Crystal	Space group	Theory	DMC atomization energy per atom [eV per atom]	measured
Al2BeSiN4	Pmn21	diffusion Monte Carlo on cohesion (with LDA's fixed nodes)	5.82	-
Y2O2Te (yttrium oxytelluride)	I4/mmm	diffusion Monte Carlo on cohesion (with LDA's fixed nodes)	6.57	-
SbAs3Te6	P21/m	diffusion Monte Carlo on cohesion (with LDA's fixed nodes)	2.509	-
LiCl	P63mc	diffusion Monte Carlo on cohesion (with LDA's fixed nodes)	3.60	LiCl (Fm-3m): cohesive energy 3.4 eV per atom
Al2SrSe4	Cccm	diffusion Monte Carlo on cohesion (with LDA's fixed nodes)	4.23	-
orthorhombic beryllium silicon nitride	-	diffusion Monte Carlo on cohesion (with LDA's fixed nodes)	5.89	-
Sb4SiSe8	F-43m	diffusion Monte Carlo on cohesion (with LDA's fixed nodes)	2.99	-
(CH6N3)(C3H2O5N5)·H2O	P-1	diffusion Monte Carlo on cohesion (with LDA's fixed nodes)	4.19	-
palmierite-type barium phosphate	-	diffusion Monte Carlo on cohesion (with LDA's fixed nodes)	5.86	-
Cs2B6H6	Fm-3m	diffusion Monte Carlo on cohesion (with LDA's fixed nodes)	4.08	-
cubic SrF2	Fm-3m	diffusion Monte Carlo on cohesion (with LDA's fixed nodes)	5.39	cohesive energy 5.324 eV per atom
MgCN2	R-3m	diffusion Monte Carlo on cohesion (with LDA's fixed nodes)	5.433	-
beta-dicalcium silicate	P21/c	diffusion Monte Carlo on cohesion (with LDA's fixed nodes)	6.11	-
Sr2H2ICl	P4mm	diffusion Monte Carlo on cohesion (with LDA's fixed nodes)	3.40	-
Ca4O(PO4)2	P21	diffusion Monte Carlo on cohesion (with LDA's fixed nodes)	5.73	-
Ba4Mg(CN2)4F2	P21/c	diffusion Monte Carlo on cohesion (with LDA's fixed nodes)	5.64	-